Simulation summary

formula; case; theory; remark; ΔBE(Ru 3d5/2) vs. the substrate peak [eV]
pristine RuAl(110); "surface Ru atom (bonded to 6 Al and 4 Ru, and to Al of the adsorbate; level with the adsorbate-free surface's top heavy atom) beside reacted AlMe2Cl (split into C2H6Al (on Ru) and Cl (on Al and Ru)), θ = 1.00 nm⁻²"; RPBE ΔSCF on r²SCAN+rVV10 geometries; "its lab check passed, but had no case like this; other products may be lower"; -0.03